| Crystal | Space group | Case | Functional | Remark | Result |
|---|---|---|---|---|---|
| alpha-Al2O3 | R-3c, No. 167 | Rh replacing Al, charge -2, spin 1, about C3 symmetry, nucleus: O with 4 Al at 1.80 to 2.08 Å, 4.25 Å from the atom with the most spin, mean of 3 alike | PBEsol on HSE06 geometries | the sign means little, as η is near 1 | ¹⁷O quadrupole coupling constant -2.08 MHz |
| monoclinic HfO2 | P21/c | Ba on Hf's site next to interstitial Cu, charge +1, spin 1, about C1 symmetry, nucleus: O with 1 O at 2.04 Å and 4 Hf at 2.14 to 2.75 Å, 4.88 Å from the atom with the most spin | r2SCAN on HSE06 geometries | - | ¹⁷O quadrupole coupling constant -6.68 MHz; integrated spin magnetization in the atom's Voronoi volume 0.493 electrons |
| monoclinic ZrO2 | P21/c | Hf on Zr's site next to Ti on Zr's site, charge -1, spin 1/2, about C1 symmetry, nucleus: O with 3 Zr at 2.14 to 2.25 Å and 1 Ti at 2.20 Å, 2.2 Å from the atom with the most spin | r2SCAN on HSE06 geometries | - | ¹⁷O quadrupole coupling constant -0.52 MHz; integrated spin magnetization in the atom's Voronoi volume 0.009 electrons |